formula; symmetry; theory; result
Cs2Ba2(CO3)3; I213; r2SCAN meta-GGA; "C11 72.2 GPa; C12 25.2 GPa; C44 11.4 GPa"
Nd₂B₈O₁₅; P2/c; r2SCAN meta-GGA; "C44 96.5 GPa; C55 149 GPa; C66 148 GPa; C15 7.7 GPa; C25 16.6 GPa; C35 -11.0 GPa"
K₃YSc₂S₆; C2/m; r2SCAN meta-GGA; "Y-site Vzz 2.68 ×10²¹ V/m²; quadrupole asymmetry parameter for yttrium 0.02; Sc-site Vzz 0.48 ×10²¹ V/m²; quadrupole asymmetry parameter for scandium 0.05; Sc NQCC (absolute value) 2.56 MHz; highest Sc NQR frequency 0.548 MHz"
C₁₀H₂₀MnO₁₂; P-1; r2SCAN+U+rVV10; "electron DOS mass mde 3.4 mₑ; electron effective density of states (Nc) at 300 K 1.5e+20 cm^-3; energy offset of the next same-spin conduction band 0.73 eV; energy offset to the CBM of the other spin channel 0.00 eV; hole mass 5.7 mₑ; hole DOS effective mass 4.1 mₑ"
Ni₉Pt₂Sb; P4/mmm; r2SCAN meta-GGA; "Sb 5p electron count per atom (filled states) 3.6; centroid of the occupied Sb 5p PDOS (EF = 0) -5.40 eV"
CaYPdPt; Amm2; r2SCAN meta-GGA; ρλ along the worst axis 25.0 ×10⁻¹⁶ Ω m²
CaMg₃GeN₄; Cm; r2SCAN meta-GGA; "bulk/shear modulus ratio 1.72; longitudinal speed of sound 7.79 km s⁻¹; speed of sound (transverse waves) 4.46 km s⁻¹; Debye sound velocity vD 4.95 km s⁻¹; Debye temperature θD 631 K; minimum phonon thermal conductivity 1.7 W m-1 K-1"
CsNaS; P4/nmm; HSE06 hybrid DFT; calculated bandgap 3.61 eV